DFT results

crystal; space group; method; Voigt–Reuss–Hill shear modulus [GPa]; isotropic Young's modulus in the Voigt–Reuss–Hill (VRH) scheme [GPa]; highest Γ-point phonon frequency of the simulation cell [cm^-1]; energy of mixing ΔE_mix (reference states: GaAl₅As₆ and GaAl₅P₆, both in space group Pmm2) [meV per atom]
GaAl₅As₅P; Pm, no. 6; GFN1-xTB (tight binding); 30.10; 78.38; 410.9; -11.99